Simulation summary

formula	symmetry	theory	θ<sub>D</sub>^el [K]
lithium gallium disulfide (LiGaS<sub>2</sub>)	No. 122	WC	325.1
PtAl<sub>2</sub>In<sub>2</sub>Ga	No. 115	MACE-MPA-0 (machine-learned potential)	208.4
Y<sub>5</sub>SbBi<sub>4</sub>	No. 71	PBEsol	221.5
Cs<sub>2</sub>PbBr<sub>4</sub>	No. 12	PBEsol	126.3